α-cristobalite SiO2(101) with single silanols (one OH per surface Si) at 4.9 per nm², reaction O-WCl4* + H2S → O-WCl3(SH)* + HCl (co-reactant's ligand exchange; following O-H* + WCl5 → O-WCl4* + HCl; the grafted W is bonded to one O and one OH of the surface), 1.63 nm² surface cell; transition-state theory on HSE06-D3(BJ)//r2SCAN+rVV10 (remark: r2SCAN+rVV10 missed its lab check on barriers; the products lie above the transition state; the saddle may be that of another motion); log10 of the rate coefficient in s⁻¹ for crossing the barrier out of the adsorbed state at 400 °C 7.6